Simulation summary

r2SCAN-D4//ωB97X-D3(BJ) run on protonolysis reaction ZnCl2(g) + CH3OH(g) → Zn(CH3O)Cl(g) + HCl(g) finished: molar reaction enthalpy ΔrH at T = 298 K = 89.9 kJ/mol